Computed values

## Ba4Zr3SnO12 [P4/mmm]
rigid-ion Morse (force field) results
remark: without LO-TO splitting
highest optical phonon frequency at Γ: 829 cm^-1

## Sr₂Y₂CP₂ [P-6m2]
DFT-PBEsol results
theoretical band-gap energy: 0.00 eV

## HfTi5C3N3 [Cm], +1.2% biaxial strain in the (100) plane
DFT-PBEsol results
average DOS within approximately ±0.4 eV of the Fermi level: 0.306 states/eV per atom
E_strained − E_unstrained: 5.645 meV atom⁻¹
mean in-plane stress σ∥ (positive = tensile): 7.439 GPa

## PtAg₃ [Pm-3m]
vdW-DF2 results
bulk modulus: 86 GPa

## Pb₃ZrHf₂O₉ [Cmmm]
LAK results
theoretical band-gap energy: 3.08 eV

## TiTa₃Co₈ [P-4m2]
DFT-PBEsol results
mean atomic volume: 12.1 A^3/atom

## HfMo₂N₃ [P-3m1]
DFT-PBE results
ρ_calc: 10.70 g/cm^3
mean nearest-neighbour (NN) spacing: 2.186 angstrom
lattice parameter a: 3.100 angstrom
lattice parameter c: 7.692 angstrom
avg. NN distance at the Mo site (6 neighbors): 2.201 angstrom

## Sn₂Pb₂Se₃Te [P4/mmm]
PET-OMAD-S (machine-learned potential) results
elastic tensor component C44: 9.95 GPa
Poisson's ratio (Voigt–Reuss–Hill average): 0.310
vL (polycrystal): 3.302 km/s
transverse elastic wave velocity in the polycrystal: 1.732 km/s
θD^el: 188.1 K

## NaLiMn2Te4 [Pm]
MACE-MPA-0 (machine-learned potential) results
formation energy per atom: -0.36 eV atom⁻¹

## NbAs [P-6m2]
optB88-vdW results
average DOS within approximately ±0.2 eV of the Fermi level: 0.236 states/eV per atom

## AlBP₂ [C2/m]
DFT (LDA) results
mean atomic volume: 15.2 A^3/atom

## WMoN2 [P-3m1]
rev-vdW-DF2 results
mean atomic volume: 10.1 A^3/atom

## Hf₃ZrS₈ [P-3m1]
rVV10 results
lowest optical-branch frequency at the BZ center (negative for an imaginary mode): 16.67 cm^-1

## CoPdSbAs [Pmm2]
DFT (r2SCAN) results
remark: doubtful: two programs disagree under PBEsol
lattice parameter a: 3.777 angstrom
b: 5.372 angstrom
lattice parameter c: 6.702 angstrom

## PtAg [P-6m2], +2.25% uniaxial strain along [0001]
DFT-PBEsol results
mean atomic volume: 15.8 A^3/atom

## SnSi₂Ge₃ [P3m1]
DFT-PBE results
average DOS within approximately ±0.2 eV of the Fermi level: 0.044 states/eV per atom

## Lu₄AsPSe₃ [P-6m2]
PET-MAD-S 1.6 (machine-learned potential) results
formation energy per atom: -1.50 eV atom⁻¹

## Al₄PAs₃ [Pmm2], biaxially strained by +2.25% in the (001) plane
DFT-PBEsol results
electron effective mass m*: 0.34 m_e

## YAlBN₃ [Cmcm]
r2SCAN+rVV10 results
electron effective mass m*: 0.48 m_e

## ScInN₂ [R-3m], biaxially strained by -0.75% in the (0001) plane
DFT-PBEsol results
lattice parameter a: 3.227 angstrom
lattice parameter c: 15.63 angstrom
ρ_calc: 6.632 g/cm^3
mean nearest-neighbour (NN) spacing: 2.255 angstrom
shortest bond length from Sc to its first coordination sphere: 2.236 angstrom
longest Sc–neighbour distance in the first coordination sphere: 2.236 angstrom

## Ru₃CoNi₈ [Pmmm]
DFT-PBEsol results
average DOS within approximately ±0.4 eV of the Fermi level: 1.755 states/eV per atom
spin polarisation of the electronic states near the Fermi level: -3.55 %
maximum site-projected spin moment: 1.126 μ_B

## MgHgZn₂S₄ [P3m1], biaxially strained by -2.4% in the (0001) plane
HSE06@PBE results
theoretical minimum direct band gap: 1.812 eV

## tetragonal HfO₂, biaxially strained by +1.5% in the (001) plane
DFT-PBEsol results
remark: doubtful
lowest optical-branch frequency at the BZ center (negative for an imaginary mode): 39.26 cm^-1

## NbMoS₂Se₂ [P3m1]
rev-vdW-DF2 results
average DOS within approximately ±0.4 eV of the Fermi level: 0.431 states/eV per atom